At the harmonic transition-state theory on RPBE//rev-vdW-DF2 level, the reaction Ir(MeCp)(chd)* + O* → Ir(cyclo[CH2CHCHCHCHCH])(MeCp)* + OH* on Ir(211) precovered with 7.7 O per nm² (1.82 nm² cell, chd: 1,3-cyclohexadiene) (remark: an adsorbate's ring lies on the surface, and has nearly left its metal; an adsorbed state may be short-lived; the barrier may be far too high, as the path may not begin at the reactant's lowest pose; may be too fast, as any rise to the separated fragments isn't counted) shows a log10 k_fwd (s⁻¹ per site, unit coverages) at 200 °C of -11.9, a log10 k_fwd (s⁻¹ per site, unit coverages) at 300 °C of -7.8 and a log10 k_fwd (s⁻¹ per site, unit coverages) at 400 °C of -5.0. At the ωB97M-V/SMD//B3LYP-D4 level, the TS1 structure for attack of HF on Ti(OH)3-OTi(OH)3 (a molecular model of TiO2) leading to Ti–O cleavage in water (4 further explicit waters, etchant at 1 mol/L, a path on which the metal first binds the new group; at this point: Ti-F forms) shows a Wiberg bond index of the Ti–O bond to the leaving group of 0.70, an IAO partial charge of the central Ti of 1.50 e, an IAO atomic charge on the departing O atom of -0.69 e and a WBI(Ti–F, forming) of 0.07.